DFT results

At the r²SCAN level, Ba8PtAu3 [C222] shows a shear modulus μ of 7.6 GPa, an E-modulus of 19.5 GPa, a ν of 0.28, a theoretical density of 5.33 g/cc, an inverse volume compressibility of 14.3 GPa and an A^U of 0.15.

At the r²SCAN level, CaCu5 [P6/mmm] shows a shear modulus μ of 43.0 GPa, an E-modulus of 113 GPa, a ν of 0.32, a theoretical density of 6.72 g/cc, an inverse volume compressibility of 103 GPa and an A^U of 0.10.

According to r2SCAN+rVV10, La2TeS2 [P-3m1] has a shear modulus μ of 25.2 GPa, an E-modulus of 66.2 GPa, a ν of 0.31, a theoretical density of 5.18 g/cc, an inverse volume compressibility of 58.7 GPa and an A^U of 0.52.

According to r²SCAN, Hg [Im-3m] has a shear modulus μ of 3.2 GPa, an E-modulus of 9.2 GPa, a ν of 0.42, a theoretical density of 12.3 g/cc, an inverse volume compressibility of 18.7 GPa and an A^U of 1.0. Experiment gives Hg (solid, R-3m) a Young's modulus of 27.4 GPa (83 K), a Poisson's ratio of 0.364 (83 K), a density of 14.193 g/cm³ (234.35 K) and a bulk modulus of 38.2 GPa (solid, below room temperature).

At the r²SCAN level, ScRhPtCu [Pmmm] shows a shear modulus μ of 77.5 GPa, an E-modulus of 203 GPa, a ν of 0.31, a theoretical density of 11.5 g/cc, an inverse volume compressibility of 181 GPa and an A^U of 0.48.

At the r2SCAN+rVV10 level, AlAsS4 [I222] shows a shear modulus μ of 7.3 GPa, an E-modulus of 19.0 GPa, a ν of 0.30, a theoretical density of 2.49 g/cc, an inverse volume compressibility of 11.3 GPa and an A^U of 25.

According to r2SCAN+U, Sr6Co4O13 [C2/m] has a shear modulus μ of 57.0 GPa, an E-modulus of 147 GPa, a ν of 0.29, a theoretical density of 5.36 g/cc, an inverse volume compressibility of 119 GPa and an A^U of 0.83.

At the r²SCAN level, RuIn3 [P42/mnm] shows a shear modulus μ of 53.6 GPa, an E-modulus of 135 GPa, a ν of 0.26, a theoretical density of 8.22 g/cc, an inverse volume compressibility of 93.6 GPa and an A^U of 0.42.

According to r2SCAN+rVV10, Ca2PbAlF9 [P-1] has a shear modulus μ of 33.7 GPa, an E-modulus of 87.0 GPa, a ν of 0.29, a theoretical density of 4.79 g/cc, an inverse volume compressibility of 68.7 GPa and an A^U of 0.65.

According to r²SCAN, YMg4Ag [Pmma] has a shear modulus μ of 19.8 GPa, an E-modulus of 52.4 GPa, a ν of 0.32, a theoretical density of 3.50 g/cc, an inverse volume compressibility of 49.5 GPa and an A^U of 9.5.

According to r²SCAN, Sr8AgGa2 [C2/m] has a shear modulus μ of 10.6 GPa, an E-modulus of 26.6 GPa, a ν of 0.26, a theoretical density of 3.68 g/cc, an inverse volume compressibility of 17.6 GPa and an A^U of 1.1.

According to r²SCAN, Y2Zn3Si [Pmc21] has a shear modulus μ of 59.1 GPa, an E-modulus of 143 GPa, a ν of 0.21, a theoretical density of 5.71 g/cc, an inverse volume compressibility of 81.3 GPa and an A^U of 0.38.

According to r²SCAN, Ba4AgSb3O12 [Im-3m] has a shear modulus μ of 64.4 GPa, an E-modulus of 166 GPa, a ν of 0.29, a theoretical density of 6.90 g/cc, an inverse volume compressibility of 129 GPa and an A^U of 0.03.

At the r²SCAN level, NdPt2 [Fd-3m] shows a shear modulus μ of 74.6 GPa, an E-modulus of 195 GPa, a ν of 0.31, a theoretical density of 15.2 g/cc, an inverse volume compressibility of 168 GPa and an A^U of 0.19.

According to r2SCAN+rVV10, Ag3GeTe4 [I-42m] has a shear modulus μ of 9.7 GPa, an E-modulus of 27.2 GPa, a ν of 0.41, a theoretical density of 6.17 g/cc, an inverse volume compressibility of 49.0 GPa and an A^U of 1.2.

At the r²SCAN level, La3NbPd12 [P4/mmm] shows a shear modulus μ of 56.2 GPa, an E-modulus of 148 GPa, a ν of 0.32, a theoretical density of 10.5 g/cc, an inverse volume compressibility of 134 GPa and an A^U of 0.03.

According to r²SCAN, CuSi2P3 [Cc] has a shear modulus μ of 66.3 GPa, an E-modulus of 164 GPa, a ν of 0.24, a theoretical density of 3.30 g/cc, an inverse volume compressibility of 105 GPa and an A^U of 0.43.

At the r²SCAN level, NaSb3F10 [P63] shows a shear modulus μ of 11.9 GPa, an E-modulus of 30.4 GPa, a ν of 0.27, a theoretical density of 4.29 g/cc, an inverse volume compressibility of 19.6 GPa and an A^U of 0.82. Measurements on it find a density of 4.23 g/cm³ (measured density).

At the r2SCAN+rVV10 level, boron triiodide [P63/m] shows a shear modulus μ of 5.7 GPa, an E-modulus of 13.8 GPa, a ν of 0.22, a theoretical density of 4.28 g/cc, an inverse volume compressibility of 8.1 GPa and an A^U of 0.51. Experimentally, it has a density of 3.96 g/cm³ (298 K).

According to r²SCAN, Zr3Co2NiAl3 [P-62m] has a shear modulus μ of 73.0 GPa, an E-modulus of 187 GPa, a ν of 0.28, a theoretical density of 6.23 g/cc, an inverse volume compressibility of 143 GPa and an A^U of 1.3.

According to r²SCAN, barium superoxide [P21/c] has a shear modulus μ of 14.8 GPa, an E-modulus of 38.2 GPa, a ν of 0.29, a theoretical density of 3.94 g/cc, an inverse volume compressibility of 27.5 GPa and an A^U of 1.0.

At the r2SCAN+rVV10 level, C7H6N4NiS2 [P21/c] shows a shear modulus μ of 6.9 GPa, an E-modulus of 18.3 GPa, a ν of 0.33, a theoretical density of 1.70 g/cc, an inverse volume compressibility of 16.2 GPa and an A^U of 8.1.

At the r²SCAN level, Sr3PtIn [C2/m] shows a shear modulus μ of 12.8 GPa, an E-modulus of 33.3 GPa, a ν of 0.30, a theoretical density of 5.37 g/cc, an inverse volume compressibility of 28.5 GPa and an A^U of 0.83.

According to r²SCAN, TiCuSi [P-62m] has a shear modulus μ of 99.6 GPa, an E-modulus of 245 GPa, a ν of 0.23, a theoretical density of 5.65 g/cc, an inverse volume compressibility of 151 GPa and an A^U of 0.28.